{"formula": "GaAlO3", "sg": "R-3", "case": "no spin", "xc": "r²SCAN+U", "volume [A^3/atom]": 9.1}
{"formula": "CCr₃Ge", "sg": "Cmcm", "xc": "r²SCAN", "highest magnetic moment on any atom [Bohr magnetons]": 1.99, "magnetic polarization J [T]": 0.00, "absolute DOS spin polarization at E_F [%]": 0.00, "ferromagnetic stabilization energy relative to the lowest competing magnetic order [meV per magnetic atom]": -115}
{"formula": "S₄SnZr", "sg": "Imma", "xc": "r²SCAN+rVV10", "formation enthalpy [eV atom⁻¹]": -1.09}
{"formula": "NbO(PO4)", "sg": "C2/m", "xc": "r²SCAN", "total magnetic moment per atom [Bohr magnetons per atom]": 0.00}